DFT results

[DFT-r2SCAN] YBa4SbO8 (111) (Cmmm), O-terminated, with 2 Ba beneath: offset of the empty surface band minimum below the bulk CBM = 0.64 eV, half the trace of the surface stress tensor (tensile positive) = 0.6 N/m
[DFT-r2SCAN] Gd2BaO4 (111) (Fd-3m), terminated by a half-occupied layer of Gd, with Ba beneath: offset of the empty surface band minimum below the bulk CBM = 2.48 eV, half the trace of the surface stress tensor (tensile positive) = 0.0 N/m
[r2SCAN+U] Mn2O4B (10-1) (P21/c), Mn2O3B-terminated, with O beneath: offset of the empty surface band minimum below the bulk CBM = 0.77 eV, half the trace of the surface stress tensor (tensile positive) = 1.2 N/m
[r2SCAN+U+rVV10] NiSb2F12 (nickel(II) hexafluoroantimonate) (P-1), (11-1) facet, terminated by 2 F, with 4 F beneath: offset of the empty surface band minimum below the bulk CBM = 0.16 eV, half the trace of the surface stress tensor (tensile positive) = 0.3 N/m
[r2SCAN+rVV10] Te2O3F2 (P-1), (1-10) surface, ending in O over O and TeF: offset of the empty surface band minimum below the bulk CBM = 0.14 eV, half the trace of the surface stress tensor (tensile positive) = -0.1 N/m
[DFT-r2SCAN] GaPtAgO4 (110) (Imma), terminated by a half-occupied layer of Ag, with 2 O beneath: offset of the empty surface band minimum below the bulk CBM = 0.47 eV, half the trace of the surface stress tensor (tensile positive) = 0.9 N/m
[r2SCAN+U] Fe2Ba3Ge4O14 (100) (C2), terminated by a half-occupied layer of BaFe2, with 2 O beneath: offset of the empty surface band minimum below the bulk CBM = 1.37 eV, half the trace of the surface stress tensor (tensile positive) = -0.8 N/m
[DFT-r2SCAN] Bi2Te2O7 (010) (C2/m), Bi-terminated, with 2 O beneath: offset of the empty surface band minimum below the bulk CBM = 0.18 eV, half the trace of the surface stress tensor (tensile positive) = 0.0 N/m
[r2SCAN+rVV10] BiAuK2 (100) (Cmcm), K-terminated, with AuBi beneath: offset of the empty surface band minimum below the bulk CBM = 0.23 eV, half the trace of the surface stress tensor (tensile positive) = 0.4 N/m
[r2SCAN+rVV10] Sr3Ge2As4 (100) (P21/c), terminated by Sr (out of SrGe), with a half-occupied layer of As, Ge, 2 Sr, Ge (out of SrGe) and As beneath: offset of the empty surface band minimum below the bulk CBM = 0.93 eV, half the trace of the surface stress tensor (tensile positive) = 0.3 N/m
[r2SCAN+rVV10] ZnSrBaAs2 (010) (Cmc21), Ba-terminated, with As beneath: offset of the empty surface band minimum below the bulk CBM = 0.11 eV, half the trace of the surface stress tensor (tensile positive) = 0.5 N/m
[r2SCAN+rVV10] C8H12MnN10O2 (Cc), (010) surface, ending in H over H, 2 H, C2N (out of C2ON3), N, H, C, CN, H, ON2 (out of C2ON3) and H: offset of the empty surface band minimum below the bulk CBM = 0.12 eV, half the trace of the surface stress tensor (tensile positive) = 0.2 N/m
[DFT-r2SCAN] Nb2O3 (niobium(III) oxide) (R-3), (10-11) facet, O-terminated, with O and 2 Nb beneath: offset of the empty surface band minimum below the bulk CBM = 0.32 eV, half the trace of the surface stress tensor (tensile positive) = 0.2 N/m
[r2SCAN+U] FeNaKSi4O10 (01-1) (P-1), O-terminated, with Fe beneath: offset of the empty surface band minimum below the bulk CBM = 0.45 eV, half the trace of the surface stress tensor (tensile positive) = 0.6 N/m
[DFT-r2SCAN] Al2Si2O7 (001) (C2/c), Al-terminated, with 2 O beneath: offset of the empty surface band minimum below the bulk CBM = 0.47 eV, half the trace of the surface stress tensor (tensile positive) = -3.2 N/m
[DFT-r2SCAN] zavaritskite (BiOF) (P4/nmm), (100) surface, ending in BiOF over BiOF: offset of the empty surface band minimum below the bulk CBM = 0.42 eV, half the trace of the surface stress tensor (tensile positive) = 0.9 N/m